optB86b-vdW on r²SCAN geometries run on WC (P-6m2), Rh diffusion via vacancies, on C's site, paired with a vacancy of C, rich limits set by the pure elements or spontaneous vacancies, ignoring other compounds (remark: the same calculation in r2SCAN missed its lab check; an upper bound; diffusion in real samples may be far faster) finished: activation energy of diffusion with equilibrium vacancies (W-rich) = 4.67 eV, activation energy of diffusion with equilibrium vacancies (C-rich) = 5.16 eV
DD-r²SCAN run on ferroelectric orthorhombic HfO2, La_Hf defect, net spin 2 μB at charge +1 and 1 μB at charge 0, in a metastable form at charge 0 (remark: the same atoms are lower as another defect) finished: mass-weighted displacement ΔQ between the charge states (+1/0) = 3.19 amu^½ Å, largest displacement of an atom between the charge states (+1/0) = 0.21 Å
harmonic transition-state theory on rev-vdW-DF2 run on reaction Ru(dmbd)(CO)3* → Ru(CH3C(CH2)C(CH2)CH2)(CO)3* + H* on Al-terminated RuAl(100) precovered with 4.3 C2H5 per nm², 1.61 nm² cell, dmbd: 2,3-dimethylbutadiene (remark: this method missed its lab check on clean surfaces' barriers; may be too fast, as any rise to the separated fragments isn't counted) finished: log10 of the forward rate constant in s⁻¹ (200 °C) = -6.5, log10 of the forward rate constant in s⁻¹ (300 °C) = -3.6, log10 of the forward rate constant in s⁻¹ (400 °C) = -1.5, log10 of the reaction probability per collision from the gas (300 °C, if the layer doesn't block it) = -17.1
r²SCAN+rVV10 run on tetragonal (P42/nmc) HfO2 with Se on 1.56% of the anion sites, stress-free, Hf32O63Se cell (remark: the tetragonal cell is distorted, and is tetragonal only on average) finished: mean Bader charge of Hf = 2.72 e, mean Bader charge of O = -1.36 e, mean Bader charge of Se = -1.07 e
DFT (PBEsol) run on W adatom on Ta(100) (remark: the same calculation in r2SCAN+rVV10 missed its lab check on barriers) finished: hopping diffusion barrier in the easiest direction = 1.585 eV, barrier for exchange with a surface atom = 2.039 eV
rev-vdW-DF2 run on reaction AlH(N(CH3)2)2* → Al(N(CH3)2)2* + H* on Al-terminated NiAl(100) finished: Al-H distance in the transition state (breaking bond) = 3.35 Å, magnitude of the transition state's imaginary frequency (rigid slab) = 401 cm-1, zero-point correction to the forward barrier = -0.04 eV
HSE06 on r²SCAN geometries run on amorphous oxide with a metal composition of In:Ga:Zn = 3:2:1, O atom (bonded to 3 In; to 2 In and 1 Ga without the defect; 3.46 Å from the defect) at an O vacancy (charge +2; the missing O was bonded to 1 In and 2 Ga; nearest metals Ga at 1.9 Å, Ga at 2.1 Å, In at 2.1 Å, In at 3.3 Å and Ga at 3.5 Å) (remark: such values missed their lab check; a learned potential made the glass; includes a lasting rearrangement of the glass) finished: quadrupole coupling C_Q of ¹⁷O = 6.08 MHz
PBEsol on r²SCAN geometries run on Na_Ru substitutional defect in amorphous Ru46W28N26, mean over sites (remark: not checked against measurements; a learned potential made the glass; the glass settled further at some sites; only 2 sites gave a value) finished: substitution energy (against bulk Na and bulk Ru) = 1.69 eV
r²SCAN molecular dynamics run on Si(110), with one H on each top Si atom, then modified (added HCl: 1.6 per nm²), recoil ejection of Cl from the surface, kick along the outward normal to the Cl atom, which has 1 Cl-Si bond to the surface and is outermost, 1.25 nm² cell at 0 K, one trajectory after a recoil of 4.276 eV finished: gain in potential energy (at 10.64 fs) = 0.51 eV, gain in potential energy (at 23.34 fs) = 1.30 eV, gain in potential energy (at 38.74 fs) = 1.84 eV, gain in potential energy (at 69.54 fs) = 2.45 eV, gain in potential energy (at 98.14 fs) = 3.07 eV, gain in potential energy (at 159.74 fs) = 3.11 eV
transition-state theory on HSE06-D3(BJ)//r²SCAN+rVV10 run on (101) surface of α-cristobalite SiO2 bearing 2.4 trimethylsiloxy and 2.4 OH groups per nm², etch step (*O)Si(CH3)3 + HF(g) + MeOH(g) → (*O)SiF(CH3)2 + CH3OH(g) + CH4(g) (HF replacing CH3, with MeOH as the proton's relay), 1.63 nm² cell (remark: r2SCAN+rVV10 missed its lab check on barriers) finished: log10 of the rate constant of crossing the barrier in s⁻¹ (from the adsorbed state, 25 °C) = -26.2, log10 of the rate constant of crossing the barrier in s⁻¹ (from the adsorbed state, 250 °C) = -9.8, log10 of the rate constant of crossing the barrier in s⁻¹ (from the adsorbed state, 600 °C) = -1.1
DFT (r2SCAN) run on Si dangling bond (backed by two Si and one O) with Sb in place of the Si near the interface of HfO2/SiO2 on Si(001), 0.5 Å into the Si from interface 4, the lower (001) face of Si against SiO2 (remark: one site in one model; shallow levels aren't counted) finished: stable charge across the gap of Si = 0.00 e
r²SCAN+rVV10 run on one H2 molecule on free-standing trigonal-prismatic (1H) monolayer MoS2 with a vacancy cluster of one Mo and all six surrounding S, at the transition state for passing through (remark: the gas bonds to the opening on its way, and may stay there; the molecule splits and forms again on the way; the molecule can also react with the sheet) finished: widening of the opening (mean in-plane move of the nearest atoms away from the guest) = -0.04 Å, largest displacement of an atom of the sheet = 0.13 Å, deformation energy of the sheet = 0.09 eV, net spin moment = 6 μB